First-principles data

A neutral F-site vacancy in LiF₂H in R-3m, rhombohedral (-2% biaxial strain in the (0001) plane of the ordered structure, 32-atom supercell) was studied in r²SCAN+D3(BJ), where its total magnetization of the cell equals 1 μB and its largest on-site spin moment equals 0.222 μB.

the ReSTe(001) surface in F-43m, cubic (film thickness 10.0 Å) was studied in PBEsol, where its surface energy σ equals 0.7 J m-2.